crystal & functional & remark & result \\
\hline
asymmetric 40.5° grain boundary (5 -14 3)/(-5 -13 6) (Σ23) in bcc Mo & r2SCAN & not checked against measurements & grain boundary energy 2.13 J m⁻² \\
Σ = 17 [1-10](223) symmetrical tilt boundary in diamond cubic carbon & r2SCAN & not checked against measurements; a lower structure may exist & grain boundary energy 2.607 J m⁻²; excess volume per unit area 0.26 Å \\